| crystal | functional | minimum adsorbate–surface C–Si distance [Å] | minimum adsorbate–surface C–Mo distance [Å] | r_max(Cl–Si), adsorbate-internal bonds [Å] | r(Si–C) within the adsorbate [Å] | r_max(C–C), adsorbate-internal bonds [Å] |
|---|---|---|---|---|---|---|
| cyclo[CH(SiCl3)CHCHCHCH] adsorbed on Si-terminated Mo5Si3(110) | rev-vdW-DF2 | 1.92 | 2.52 | 2.06 | 1.88 | 1.55 |